Computed values

At the r2SCAN level, Al2Ga2Yb (I4/mmm) shows a second-order elastic constant C11 of 124 GPa, a second-order elastic constant C12 of 31.0 GPa, a second-order elastic constant C13 of 45.5 GPa, a second-order elastic constant C33 of 151 GPa, a second-order elastic constant C44 of 39.2 GPa and a second-order elastic constant C66 of 38.6 GPa. According to r2SCAN, Ga7Ag2Pd2 (C2/m) has a second-order elastic constant C46 of -9.2 GPa. According to r2SCAN, Sc2RuAuC (P4/mmm) has a second-order elastic constant C11 of 253 GPa, a second-order elastic constant C12 of 34.5 GPa, a second-order elastic constant C13 of 96.5 GPa, a second-order elastic constant C33 of 450 GPa, a second-order elastic constant C44 of 54.4 GPa and a second-order elastic constant C66 of 38.0 GPa. According to r2SCAN, KLi4NbO5 (P-1) has a second-order elastic constant C11 of 207 GPa, a second-order elastic constant C12 of 48.2 GPa, a second-order elastic constant C13 of 45.7 GPa, a second-order elastic constant C22 of 151 GPa, a second-order elastic constant C23 of 30.0 GPa and a second-order elastic constant C33 of 112 GPa. According to r2SCAN, Ga2Mg2Y (I4/mmm) has a second-order elastic constant C11 of 110 GPa, a second-order elastic constant C12 of 41.9 GPa, a second-order elastic constant C13 of 32.9 GPa, a second-order elastic constant C33 of 136 GPa, a second-order elastic constant C44 of 50.1 GPa and a second-order elastic constant C66 of 49.7 GPa. At the r2SCAN level, Cu2Nd2O5 (Pbam) shows a second-order elastic constant C44 of 63.3 GPa, a second-order elastic constant C55 of 79.8 GPa and a second-order elastic constant C66 of 81.1 GPa. At the r2SCAN level, Pd12La (I4/mmm) shows a second-order elastic constant C11 of 241 GPa, a second-order elastic constant C12 of 111 GPa, a second-order elastic constant C13 of 125 GPa, a second-order elastic constant C33 of 213 GPa, a second-order elastic constant C44 of 40.7 GPa and a second-order elastic constant C66 of 25.8 GPa. According to r2SCAN, ZnLu2O4 (C2/m) has a second-order elastic constant C46 of -12.4 GPa. According to r²SCAN+U, rubidium vanadium(III) pyrophosphate (RbVP2O7) (P2_1/c) has a second-order elastic constant C46 of -0.3 GPa. According to r2SCAN, GaBa4Ge3 (Pmm2) has a second-order elastic constant C44 of 16.7 GPa, a second-order elastic constant C55 of 12.0 GPa and a second-order elastic constant C66 of 35.7 GPa. At the r²SCAN+rVV10 level, C11H9N3O4 (P21/m) shows a second-order elastic constant C44 of 1.3 GPa, a second-order elastic constant C55 of 39.9 GPa, a second-order elastic constant C66 of 0.9 GPa, a second-order elastic constant C15 of -30.3 GPa, a second-order elastic constant C25 of 2.9 GPa and a second-order elastic constant C35 of -40.2 GPa. At the r2SCAN level, ZnCuRhBa (R3m) shows a second-order elastic constant C11 of 128 GPa, a second-order elastic constant C12 of 57.3 GPa, a second-order elastic constant C13 of 24.6 GPa, a second-order elastic constant C33 of 94.7 GPa, a second-order elastic constant C44 of 10.4 GPa and a second-order elastic constant C14 of 0.2 GPa.